HISS predicts that C on O's site in HfZrO4 [Pc] (on the O site with 2 Hf + 2 Zr neighbours at a mean 2.19 Å, net spin 1 μB at charge +5 and 0 μB at charge +4) (remark: it has rearranged away from the named sites; one charge is never the lowest (negative U); an unsure charge correction; a lower structure may be missing; the host also self-traps holes; such values missed their lab check) has a vertical emission energy if radiative (hole capture at charge +4) of 0.63 eV and a vertical photoionization energy (hole release from charge +5) of 4.02 eV.

DD-r²SCAN predicts that a defect pair of a Ga vacancy and In incorporated on the Ga sublattice in wurtzite gallium nitride [P63mc] (total magnetic moment 1 μB for q = -2 and 0 μB for q = -3) (remark: such values missed their lab check) has a vertical emission energy if radiative (electron capture at charge -2) of 0.50 eV, a vertical photoionization energy (electron release from charge -3) of 1.72 eV, a vertical emission energy if radiative (hole capture at charge -3) of 1.97 eV and a vertical photoionization energy (hole release from charge -2) of 3.19 eV.

HISS predicts that a defect pair of the Li interstitial and Mg incorporated on the Si sublattice in α-quartz silica [P3221] (total magnetic moment 1 μB for q = 0 and 0 μB for q = -1) (remark: such values missed their lab check) has a vertical emission energy if radiative (electron capture at charge 0) of 4.66 eV, a vertical photoionization energy (electron release from charge -1) of 7.72 eV, a vertical emission energy if radiative (hole capture at charge -1) of 1.25 eV and a vertical photoionization energy (hole release from charge 0) of 4.31 eV.

DD-r²SCAN gives B on Al's site next to a vacancy of N in wurtzite AlN [P63mc] (net spin 1 μB at charge -2 and 0 μB at charge -3, in a metastable form at charge -2) (remark: it has rearranged away from the named sites; one charge is never the lowest (negative U); the same atoms are lower as another defect; such values missed their lab check) a vertical emission energy if radiative (electron capture at charge -2) of 0.09 eV, a vertical photoionization energy (electron release from charge -3) of 2.03 eV, a vertical emission energy if radiative (hole capture at charge -3) of 4.62 eV and a vertical photoionization energy (hole release from charge -2) of 6.56 eV.

DD-r²SCAN predicts that vanadium incorporated on the Zr sublattice in monoclinic zirconia (total magnetic moment 1 μB for q = 0 and 2 μB for q = -1) (remark: the host also self-traps holes; such values missed their lab check) has a vertical emission energy if radiative (hole capture at charge -1) of 1.53 eV and a vertical photoionization energy (hole release from charge 0) of 4.18 eV.

HISS gives a B interstitial in boron nitride (BN) [F-43m] (total magnetic moment 1 μB for q = +2 and 0 μB for q = +1) (remark: one charge is never the lowest (negative U); such values missed their lab check) a vertical emission energy if radiative (electron capture at charge +2) of 2.10 eV, a vertical photoionization energy (electron release from charge +1) of 6.46 eV, a vertical emission energy if radiative (hole capture at charge +1) of 0.19 eV and a vertical photoionization energy (hole release from charge +2) of 4.56 eV.

HISS gives a defect pair of substitutional B and substitutional Au in diamond cubic silicon [Fd-3m] (total magnetic moment 1 μB for q = +1 and 2 μB for q = 0) (remark: the spin is unsure; such values missed their lab check) a vertical emission energy if radiative (electron capture at charge +1) of 0.99 eV, a vertical photoionization energy (electron release from charge 0) of 1.20 eV, a vertical emission energy if radiative (hole capture at charge 0) of 0.22 eV and a vertical photoionization energy (hole release from charge +1) of 0.43 eV.

HISS gives a defect pair of a C interstitial and S incorporated on the C sublattice in 4H-silicon carbide (at a hexagonal (h) C lattice site, total spin moment 0 μB in the +2 charge state and 1 μB in the +1 charge state) (remark: it has rearranged away from the named sites; the pair isn't bound at some charges; such values missed their lab check) a vertical emission energy if radiative (electron capture at charge +2) of 1.60 eV, a vertical photoionization energy (electron release from charge +1) of 3.22 eV, a vertical emission energy if radiative (hole capture at charge +1) of 0.46 eV and a vertical photoionization energy (hole release from charge +2) of 2.08 eV.

DD-r²SCAN gives Sb incorporated on the La sublattice in hexagonal lanthanum oxide [P-3m1] (total magnetic moment 1 μB for q = -1 and 0 μB for q = -2, metastable configuration at q = -2) (remark: one charge is never the lowest (negative U); such values missed their lab check) a vertical emission energy if radiative (electron capture at charge -1) of 0.42 eV and a vertical photoionization energy (electron release from charge -2) of 2.97 eV.

r2SCAN gives an O vacancy in zircon-type ZrSiO4 (total magnetic moment 1 μB for q = +1 and 0 μB for q = 0) (remark: one charge is never the lowest (negative U); such energies were too low in their lab check) a vertical emission energy if radiative (electron capture at charge +1) of 1.71 eV, a vertical photoionization energy (electron release from charge 0) of 4.30 eV, a vertical emission energy if radiative (hole capture at charge 0) of 0.94 eV and a vertical photoionization energy (hole release from charge +1) of 3.52 eV.

HSE06 predicts that an O vacancy in magnesium oxide (MgO) [Fm-3m] (total magnetic moment 1 μB for q = +1 and 0 μB for q = 0) (remark: such energies were too low in their lab check) has a vertical emission energy if radiative (electron capture at charge +1) of 1.56 eV, a vertical photoionization energy (electron release from charge 0) of 3.99 eV, a vertical emission energy if radiative (hole capture at charge 0) of 2.55 eV and a vertical photoionization energy (hole release from charge +1) of 4.98 eV.

HISS predicts that N on O's site next to a vacancy of O in β-Ga2O3 [C2/m] (on the O site with 3 Ga neighbours at a mean 1.91 Å and the O site with 4 Ga neighbours at a mean 2.01 Å, net spin 0 μB at charge +1 and 1 μB at charge 0, in a metastable form at charge +1) (remark: one charge is never the lowest (negative U); the host also self-traps holes; such values missed their lab check) has a vertical emission energy if radiative (hole capture at charge 0) of 2.22 eV.

HISS predicts that Ni incorporated on the Ti sublattice in tetragonal strontium titanate [I4/mcm] (total magnetic moment 0 μB for q = 0 and 1 μB for q = -1) (remark: one charge is never the lowest (negative U); depends on the cell's size; may include a distortion of the host itself; such values missed their lab check) has a vertical emission energy if radiative (electron capture at charge 0) of 1.63 eV and a vertical photoionization energy (hole release from charge 0) of 2.43 eV.

DD-r²SCAN gives Ir incorporated on the Ga sublattice in cubic gallium arsenide (total magnetic moment 1 μB for q = +1 and 2 μB for q = 0) (remark: the spin is unsure; such values missed their lab check) a vertical emission energy if radiative (electron capture at charge +1) of 0.67 eV, a vertical photoionization energy (electron release from charge 0) of 0.93 eV, a vertical emission energy if radiative (hole capture at charge 0) of 0.41 eV and a vertical photoionization energy (hole release from charge +1) of 0.68 eV.

HISS predicts that Ir incorporated on the In sublattice in bixbyite indium oxide [Ia-3] (6-coordinate In site, mean In–O bond length 2.18 Å, spin-only moments 1 μB (charge +1) and 0 μB (charge 0)) (remark: the host also self-traps holes; such values missed their lab check) has a vertical emission energy if radiative (hole capture at charge 0) of 1.76 eV and a vertical photoionization energy (hole release from charge +1) of 3.37 eV.

HSE06 gives Tc incorporated on the Ti sublattice in rutile (titanium dioxide) (total magnetic moment 3 μB for q = 0 and 2 μB for q = -1) (remark: depends on the cell's size; the host also self-traps holes; such energies were too low in their lab check) a vertical emission energy if radiative (hole capture at charge -1) of 2.04 eV.

DD-r²SCAN predicts that Mn incorporated on the Y sublattice in cubic yttrium oxide [Ia-3] (6-coordinate Y site, mean Y–O bond length 2.28 Å, spin-only moments 3 μB (charge +1) and 4 μB (charge 0)) (remark: such values missed their lab check) has a vertical emission energy if radiative (electron capture at charge +1) of 2.73 eV and a vertical photoionization energy (electron release from charge 0) of 5.94 eV.

HISS gives a defect pair of an O vacancy and Al incorporated on the Hf sublattice in monoclinic hafnium oxide (oxygen site having 3 hafnium neighbours, mean distance 2.08 Å, excess of spin-up over spin-down worth 1 μB at charge +2 and 0 μB at charge +1, charge +1 relaxed to a metastable form) (remark: such values missed their lab check) a vertical emission energy if radiative (electron capture at charge +2) of 3.69 eV.

HSE06 predicts that F incorporated on the O sublattice in hafnium silicate (HfSiO4) [I41/amd] (total magnetic moment 1 μB for q = 0 and 0 μB for q = -1) (remark: one charge is never the lowest (negative U); such energies were too low in their lab check) has a vertical emission energy if radiative (electron capture at charge 0) of 0.59 eV, a vertical photoionization energy (electron release from charge -1) of 4.35 eV, a vertical emission energy if radiative (hole capture at charge -1) of 2.90 eV and a vertical photoionization energy (hole release from charge 0) of 6.65 eV.

HSE06 predicts that F on O's site in Si2N2O [Cmc21] (net spin 1 μB at charge 0 and 0 μB at charge -1, in a metastable form at charge 0) (remark: one charge is never the lowest (negative U); it has rearranged away from the named sites; such energies were too low in their lab check) has a vertical emission energy if radiative (electron capture at charge 0) of 0.39 eV, a vertical photoionization energy (electron release from charge -1) of 5.66 eV, a vertical emission energy if radiative (hole capture at charge -1) of 0.93 eV and a vertical photoionization energy (hole release from charge 0) of 6.20 eV.

HSE06 gives C incorporated on the O sublattice in α-alumina [R-3c] (total magnetic moment 1 μB for q = +1 and 2 μB for q = 0) (remark: one charge is never the lowest (negative U); a lower electronic state was found; such energies were too low in their lab check) a vertical emission energy if radiative (electron capture at charge +1) of 0.32 eV, a vertical photoionization energy (electron release from charge 0) of 7.16 eV, a vertical emission energy if radiative (hole capture at charge 0) of 0.95 eV and a vertical photoionization energy (hole release from charge +1) of 7.79 eV.

HSE06 predicts that Fe incorporated on the Ga sublattice in CuAu-I ordered As2GaIn (total magnetic moment 5 μB for q = 0 and 4 μB for q = -1) (remark: such energies were too low in their lab check) has a vertical emission energy if radiative (electron capture at charge 0) of 0.33 eV, a vertical photoionization energy (electron release from charge -1) of 0.51 eV, a vertical emission energy if radiative (hole capture at charge -1) of 0.12 eV and a vertical photoionization energy (hole release from charge 0) of 0.30 eV.

DD-r²SCAN predicts that a defect pair of a N vacancy and C incorporated on the N sublattice in beta-silicon nitride [P63/m] (3-fold Si-coordinated N site (mean distance 1.74 Å) and 3-fold Si-coordinated N site (mean distance 1.74 Å), total magnetic moment 1 μB for q = -1 and 0 μB for q = -2, metastable configuration for q = -1) (remark: the pair isn't bound at some charges; such values missed their lab check) has a vertical emission energy if radiative (electron capture at charge -1) of 1.66 eV, a vertical photoionization energy (electron release from charge -2) of 3.73 eV, a vertical emission energy if radiative (hole capture at charge -2) of 3.22 eV and a vertical photoionization energy (hole release from charge -1) of 5.29 eV.

r2SCAN gives Co incorporated on the Ge sublattice in tetragonal germanium dioxide (total magnetic moment 1 μB for q = 0 and 0 μB for q = -1) (remark: a lower electronic state was found; such energies were too low in their lab check) a vertical emission energy if radiative (electron capture at charge 0) of 1.03 eV, a vertical photoionization energy (electron release from charge -1) of 2.31 eV, a vertical emission energy if radiative (hole capture at charge -1) of 0.19 eV and a vertical photoionization energy (hole release from charge 0) of 1.48 eV.